r2SCAN ΔSCF run on amorphous ternary oxide containing indium and gallium in a mole ratio of 2 to 1, In atom (with a share of the trapped electrons; neighbours O at 2.10, 2.29, 2.37 and 2.45 Å; H at 2.22 Å; nearest metal Ga at 2.71 Å; 1.76 Å from the defect) at an O vacancy with one H 2.8 Å away (charge -1; as H on metal; the missing O was bonded to 2 In and 2 Ga; the metals nearest to the vacant site are In at 1.8 Å, Ga at 1.9 Å, In at 2.2 Å, Ga at 2.5 Å and Ga at 3.6 Å) (remark: not checked against measurements; a learned potential made the glass; metals trap two of the electrons, and in HSE06 such forms are almost never as stable as charge +1; includes a lasting rearrangement of the glass; without the cell's charged background, about 0.2 eV higher per unit of positive charge) finished: core-level In 3d binding-energy shift (relative to its element's mean in the defect-free film) = -0.15 eV
HSE06 ΔSCF on r2SCAN geometries run on amorphous indium gallium zinc oxide with an atomic ratio of In:Ga:Zn = 3:2:1, In atom (neighbours O at 2.04, 2.13, 2.22, 2.43 and 2.60 Å; H at 1.79 Å; nearest metal Ga at 3.14 Å; 1.79 Å from the defect) at interstitial H (charge -1; as H on metal; nearest metals In at 1.8 Å, Ga at 1.9 Å, Ga at 2.3 Å, In at 2.6 Å and Ga at 3.7 Å) (remark: not checked against measurements; a learned potential made the glass; usually not the lowest form at this charge; includes a lasting rearrangement of the glass; without the cell's charged background, about 0.2 eV higher per unit of positive charge) finished: core-level In 3d binding-energy shift (relative to its element's mean in the defect-free film) = 0.28 eV
HSE06 ΔSCF on r2SCAN geometries run on amorphous In2O3, In atom (with a share of the trapped electrons; neighbours O at 2.21, 2.23, 2.26, 2.26 and 2.53 Å; nearest metal In at 3.12 Å; 1.76 Å from the defect) at an O vacancy (charge 0; the missing O was bonded to 4 In; nearest metals In at 1.8 Å, In at 1.9 Å, In at 2.2 Å, In at 2.9 Å and In at 3.5 Å) (remark: not checked against measurements; a learned potential made the glass; it may ionize in a larger cell) finished: core-level In 3d binding-energy shift (relative to its element's mean in the defect-free film) = -0.21 eV
LAK ΔSCF on r2SCAN geometries run on amorphous ternary oxide containing indium and gallium in a mole ratio of 3 to 1, In atom (neighbours O at 2.06, 2.16, 2.23 and 2.27 Å; H at 1.87 Å; nearest metal In at 3.13 Å; 1.87 Å from the defect) at an O vacancy with one H 2.3 Å away (charge -1; as H on metal; the missing O was bonded to 3 In; the metals nearest to the vacant site are In at 1.3 Å, In at 2.0 Å, In at 2.5 Å, In at 3.7 Å and In at 3.8 Å) (remark: not checked against measurements; a learned potential made the glass; the structure isn't a minimum in HSE06; it may ionize in a larger cell; metals trap two of the electrons, and in HSE06 such forms are almost never as stable as charge +1; without the cell's charged background, about 0.2 eV higher per unit of positive charge) finished: core-level In 3d binding-energy shift (relative to its element's mean in the defect-free film) = 0.05 eV